formula & system & method & largest O–Ti–Si bond angle [degrees] \\
\hline
gaseous Ti(SiMe3)(OMe)3⁻ & doublet, anion of: trimethoxo(trimethylsilyl)titanium & ωB97X-D3(BJ) & 106 \\